First-principles data

Compound; Space group; System; Theory; Remark; Result
Ti5Si3; P63/mcm; O migration by the interstitial mechanism, in the fastest direction, along [001], under 1 bar each of H2O and H2, as if the solution stayed dilute and no compound formed; r2SCAN+rVV10 + harmonic transition-state theory on rescaled r2SCAN geometries and vibrations; "not checked against measurements; beyond the dilute limit, so only a formal value"; "log10 of the permeability in atoms/(m s) (100 °C) 31.9; log10 of the permeability in atoms/(m s) (400 °C) 26.4; log10 of the permeability in atoms/(m s) (800 °C) 24.0"
Ga2O3 (amorphous); -; "Ga atom (neighbours O at 1.85, 1.89 and 1.98 Å; nearest metal Ga at 3.14 Å; 2.42 Å from the defect) with the most spin in its sphere at an O vacancy holding one H (charge 0; as H on metal; the missing O was bonded to 3 Ga; nearest metals Ga at 2.2 Å, Ga at 2.4 Å, Ga at 2.6 Å, Ga at 3.1 Å and Ga at 3.3 Å)"; r2SCAN; "not checked against measurements; a learned potential made the glass; this method's Ga and In couplings were 30 to 70% too small in two measured radicals; the isotropic part lacks core polarization; this form is never the stable one in HSE06"; "isotropic ⁶⁹Ga hyperfine coupling 4530 MHz; principal ⁶⁹Ga hyperfine value (smallest in size) 4445 MHz; principal ⁶⁹Ga hyperfine value (middle in size) 4446 MHz; principal ⁶⁹Ga hyperfine value (largest in size) 4699 MHz"
MoCl5 adsorbed on hydroxylated α-Al2O3(0001), with 15.3 bridging OH per nm²; -; coverage 0.73 per nm², reacted: MoOHCl5 (with OH from the surface, unbound); rev-vdW-DF2//r2SCAN+rVV10; "not checked against measurements; other products may be lower"; reactive adsorption energy from the gas (negative if exothermic) -1.19 eV
freestanding (001)-oriented tetragonal ZrO2 (P42/nmc) thin film with a thickness of 6 cation layers; -; hkl for a 3.6 × 3.6 × 5.2 Å cell, 2 O_ads (peroxo) per 26 Å² cell per side; r2SCAN+rVV10; not checked against measurements; "spacing between cation layers 1 and 2 (counted from the surface, mean of both faces) 2.558 Å; spacing between cation layers 2 and 3 (counted from the surface, mean of both faces) 2.604 Å; spacing between cation layers 3 and 4 (counted from the surface, mean of both faces) 2.602 Å"
gaseous GeF4(SMe2); -; -; PBE0-D3(BJ); -; "Ge-F distance (centre to ligand) 1.721 Å; Ge-S distance (centre to ligand) 2.535 Å; intrinsic atomic orbital charge on the central Ge 1.85 e; Bader charge on the central Ge 2.64 e"
silanol-terminated SiO2(101) in the α-cristobalite structure, α_OH = 4.9 OH/nm² (single silanols only); -; "reaction O-Ru(EtCp)* + H2O → O-Ru(OH)* + EtCpH (co-reactant's ligand exchange; following O-H* + Ru(EtCp)(dmpd) → O-Ru(EtCp)* + Hdmpd; the grafted Ru is bonded to one O and one OH of the surface; dmpd = 2,4-dimethylpentadienyl), 1.63 nm² surface cell"; transition-state theory on ωB97M-V//r2SCAN+rVV10; "r2SCAN+rVV10 missed its lab check on barriers; a lower path may exist; a spin crossing wasn't calculated; the products lie above the transition state"; "log10 of the rate of crossing the barrier in s⁻¹ (from the gas at 1 Torr, per free site, 100 °C) -7.1; log10 of the rate of crossing the barrier in s⁻¹ (from the gas at 1 Torr, per free site, 200 °C) -5.4; log10 of the rate of crossing the barrier in s⁻¹ (from the gas at 1 Torr, per free site, 300 °C) -4.3; log10 of the rate of crossing the barrier in s⁻¹ (from the gas at 1 Torr, per free site, 400 °C) -3.5; log10 of the rate constant of crossing the barrier in s⁻¹ (from the adsorbed state, 100 °C) -6.5; log10 of the rate constant of crossing the barrier in s⁻¹ (from the adsorbed state, 200 °C) -2.7"
diamond cubic Si; Fd-3m; interstitial H, in its lowest form at each charge; HSE06; -; "relaxation volume (charge -1, Fermi level at the valence band top) 0.2 Å³; relaxation volume (charge -1, Fermi level at the conduction band bottom) 3.1 Å³; slope of the formation energy with tensile biaxial strain in the (001) plane (charge -1, Fermi level at the valence band top) -2 meV/%; slope of the formation energy with tensile strain under uniaxial stress along [110] (charge -1, Fermi level at the valence band top, minimum over orientations) -8 meV/%; slope of the formation energy with tensile strain under uniaxial stress along [110] (charge -1, Fermi level at the valence band top, maximum over orientations) 7 meV/%"
H + Ga system (two neutral atoms in free space); -; lowest state found, E(AB) − E(A) − E(B); scalar-relativistic CCSD(T); not checked against measurements; "interaction energy (0.05 Å apart) 6094.8 eV; interaction energy (0.07 Å apart) 3830.8 eV; interaction energy (0.1 Å apart) 2253.9 eV; interaction energy (0.125 Å apart) 1580.5 eV; interaction energy (0.15 Å apart) 1159.7 eV; interaction energy (0.2 Å apart) 672.4 eV"
RhF6* + Al* -> RhF5* + AlF* on Rh (111); -; -; rev-vdW-DF2; "this method missed its lab check; the barrier may be too low, as DFT didn't follow the whole path; a lower minimum lies just before the saddle"; activation barrier from the separately adsorbed reactants 0.16 eV
2H-AlN; -; N-on-Al antisite, overall spin moment 1 μB when the defect charge is +1, 0 μB when it is 0; DD-r2SCAN; -; "transition level above valence band (+1/0) 2.75 eV; transition level below conduction band (+1/0) 3.90 eV"
bare Ir(111); -; "surface Ir atom (bonded to 9 Ir, and to Ru of the adsorbate; level with the adsorbate-free surface's top heavy atom; one of 2 alike) beside reacted RuCp2 (split into C10H8Ru (on Ir) and 2 × H (on Ir)), coverage 0.98 per nm²"; RPBE ΔSCF on r2SCAN+rVV10 geometries; "its lab check passed, but had no case like this; other products may be lower"; "core-level Ir 4f7/2 binding energy (from the Fermi level, calibrated to one measured line) 60.35 eV; core-level Ir 4f7/2 binding-energy shift (relative to the substrate's own line) -0.46 eV"
fluorinated anatase TiO2(101) surface bearing 10.3 F per nm²; -; reaction Ti* + 4 F* + 3 CH4(g) → Ti vacancy + TiF(CH3)3(g) + 3 HF(g) at a top Ti atom (originally bonded to 4 O and 2 F), 1.16 nm² surface cell; HSE06-D3(BJ)//r2SCAN+rVV10; r2SCAN+rVV10 missed its lab check on which materials etch; overall reaction energy per atom removed 10.04 eV
rutile TiO2 with 2 Ga for Ti and 1 O vacancy in 8 formula units; -; lowest arrangement found, (110) film at -2% biaxial strain, space group Cm, the ideal rutile cell's axes a ≤ b; r2SCAN+rVV10; "this method missed its lab check; for one orientation of the dopants; r2SCAN+rVV10 missed a lab check of how strain shifts anatase's soft mode; undoped rutile TiO2 comes out much too soft"; "soft-mode frequency along a 63 cm-1; soft-mode frequency along b 63 cm-1; soft-mode frequency along c 301 cm-1; soft-mode share of the ionic permittivity along a 0.60; soft-mode share of the ionic permittivity along b 0.60; soft-mode share of the ionic permittivity along c 0.12"
diamond (C); -; substitutional Mn impurity, charge state +1, 2 unpaired electrons, free-carrier scattering neglected, defect concentration 1 × 10²⁰ cm⁻³; r2SCAN + T-matrix and Boltzmann transport; "this method missed its lab check on dopants that give free carriers; leaves out scattering by the defect's spin or reorientation"; "mean phonon-defect scattering rate from the force-constant change alone (4 THz) 0.41 ns⁻¹; mean phonon-defect scattering rate from the force-constant change alone (6 THz) 2.4 ns⁻¹; mean phonon-defect scattering rate from the force-constant change alone (8 THz) 9.6 ns⁻¹; mean phonon-defect scattering rate from the force-constant change alone (12 THz) 250 ns⁻¹; mean phonon-defect scattering rate from the force-constant change alone (16 THz) 150 ns⁻¹; mean phonon-defect scattering rate from the force-constant change alone (24 THz) 100 ns⁻¹"
HfZrO4; Pc; Cu on Hf's site, polar orthorhombic phase, Hf and Zr in alternate (001) planes, charge -2, spin 1/2, about C1 symmetry, nucleus: Zr with 7 O at 2.02 to 2.37 Å, 3.62 Å from the atom with the most spin; DD-PBE0 on HSE06 geometries; -; net spin on the atom (in its Voronoi cell) 0.002 electrons
gas-phase dissociation V(OiPr) → V + OiPr; -; -; r2SCAN-D4//ωB97X-D3(BJ); "not checked against measurements; a ground state's spin is unsure"; bond dissociation energy at 0 K 4.44 eV
surface decomposition of CNH* to CN* + H* on the Si termination of NbSi2(10-12); -; -; RPBE//rev-vdW-DF2; not checked against measurements; reaction energy (each species adsorbed separately) 0.22 eV
gas-phase dissociative ionization e⁻ + Ni(EtCp)2 → Ni(EtCp) + EtCp⁺ + 2 e⁻; -; -; r2SCAN-D4//ωB97X-D3(BJ); "not checked against measurements; a ground state's spin is unsure"; thermochemical threshold energy at 0 K 11.57 eV
clean Cu(111); -; inhibitor layer of HCOOH (bound by HCOOH → CHO2* + ½ H2), 1.48 nm² supercell; RPBE//r2SCAN+rVV10; r2SCAN+rVV10 missed its lab check on layers' densities and losses; saturation coverage (until sites run out or further molecules gain over 0.5 eV less than the first) 5.4 molecules per nm²
Sn–O bond cleavage by F⁻ in the tin silicate cluster model Sn(OH)3-OSi(OH)3 in aqueous solution; -; 3 additional explicit H₂O, etchant at 1 mol L⁻¹, path starting with binding of the new group at the metal center; ωB97M-V/C-PCM//B3LYP-D4; "this method missed its lab check; the change with temperature is unreliable; the metal has fewer neighbors than in many solids, so may react far more easily than its film; the metal may hold too few waters; ωB97M-V's barriers on metals are below measured ones; forms with a further bridge, which can be much lower, were left out"; log10 of the Eyring rate per bond in s⁻¹ (80 °C, 1 mol/L of etchant) 7.8
free-standing (0001) film of 6 cation layers cut from layered hexagonal (P63/mmc) GaN; -; pristine surface, indexed using lattice parameters 3.3, 3.3 and 4.7 Å; r2SCAN+rVV10; not checked against measurements; "surface stress along the cell's 3.31 Å edge (positive if tensile) 2.10 N/m; surface stress perpendicular to the cell's 3.31 Å edge (positive if tensile) 2.10 N/m; magnitude of the shear surface stress along the cell's 3.31 Å edge 0.01 N/m"
amorphous Si2N2O with 1.7 NH2, 3.4 OH and 3.4 NH per nm²; -; etch step (*NH)2(*O)Si(OH) + HF(g) → (*NH)2(*O)SiF + H2O(g) (HF replacing OH), at the Si that starts bonded to O at 1.62, O at 1.66, N at 1.70 and N at 1.73 Å, whose 1.62 Å bond breaks, 1.18 nm² cell; transition-state theory on HSE06-D3(BJ)//r2SCAN+rVV10; "r2SCAN+rVV10 missed its lab check on barriers; its edge-sharing tetrahedra may be unusually reactive; one patch of a glass that a learned potential made; one site of one small amorphous model; the surface is metastable, as it has a lower form"; "log10 of the rate of crossing the barrier in s⁻¹ (from the gas at 1 Torr, per free site, 25 °C) -11.0; log10 of the rate of crossing the barrier in s⁻¹ (from the gas at 1 Torr, per free site, 250 °C) -5.3; log10 of the rate of crossing the barrier in s⁻¹ (from the gas at 1 Torr, per free site, 600 °C) -2.2; log10 of the rate constant of crossing the barrier in s⁻¹ (from the adsorbed state, 25 °C) -10.2; log10 of the rate constant of crossing the barrier in s⁻¹ (from the adsorbed state, 250 °C) -0.6; log10 of the rate constant of crossing the barrier in s⁻¹ (from the adsorbed state, 600 °C) 4.5"
single Mo dopant replacing a host atom 4.4 Å under the Ru(10-11) surface; -; -; r2SCAN+rVV10 on rescaled rev-vdW-DF2 geometries; the same calculation in rev-vdW-DF2 missed its lab check on pure metals; substitution energy (Mo taken from solid Mo, Ru returned to solid Ru) -0.25 eV
product complex of the gas-phase ligand exchange Al(CH3CH(CH3)O)(CH3)2 + SiH2Cl2 → Al(CH3CH(CH3)O)(CH3)Cl + SiH2ClCH3; -; total electron spin 0; PBE0-D3(BJ)//ωB97X-D3(BJ); not checked against measurements; enthalpy at 298 K relative to the separated reactants -122.6 kJ/mol